tantalum(IV) carbide in Fm-3m, nickel impurity atoms dissolved, rich limits from the elemental reference phases or the onset of spontaneous vacancy formation, neglecting secondary compound phases / optB86b-vdW on r²SCAN geometries (remark: not checked against measurements) / activation energy for interstitial diffusion at equilibrium under Ta-rich conditions, referenced to the most stable site: 5.43 eV / activation energy for interstitial diffusion at equilibrium under C-rich conditions, referenced to the most stable site: 4.88 eV
a-HfF4, reaction Hf(OCH3)* + F* + Si(CH3)3(OCH3)(g) → Hf(OCH3)2* + SiF(CH3)3(g) at a top Hf atom (originally bonded to 6 F), periodic surface cell, 1.39 nm² in area / RPBE//r²SCAN+rVV10 (remark: not checked against measurements; one site of one small amorphous model) / ΔE_rxn for the ligand-uptake step: -0.20 eV